Computed values

| formula | case | theory | electron work function (EWF) with adsorbate [eV] |
|---|---|---|---|
| clean Ru(0001) surface | adsorbed atomic Br, θ = 0.99 nm⁻² | r²SCAN on r²SCAN+rVV10 geometries | 4.90 |